* bare amorphous InGaZnO4, Cl atom (bonded to Ga of the surface) of reacted SiH2Cl2 (split into ClH2Si (on O and Zn) and Cl (on Ga)), coverage 0.86 per nm²: HSE06 ΔSCF on r2SCAN+rVV10 geometries (remark: not checked against measurements; one small patch, and a learned potential made the glass; other products may be lower) Cl 2p3/2 CLS vs. Si-bonded Cl in gas-phase SiH2Cl2 -1.66 eV
* alpha-quartz silicon(IV) oxide, aluminum incorporated on the silicon sublattice (Al(Si)), charge 0, spin 1/2, about C1 symmetry, nucleus: Si with 4 O at 1.60 to 1.62 Å, 3.56 Å from the atom with the most spin: HSE06 (remark: HSE06, which gave the structure, may spread the hole too far; the isotropic part lacks core polarization) ²⁹Si A-tensor principal component of least magnitude 1.88 MHz, ²⁹Si principal hyperfine coupling constant (intermediate in magnitude) 2.91 MHz, largest-magnitude principal component of A(²⁹Si) 3.04 MHz